{"formula": "Pt1 Rh1 Sn1 Zn1", "sg": "Pmmm", "xc": "MS0", "remark": "doubtful", "mean Fermi velocity [10⁵ m/s]": 10.02}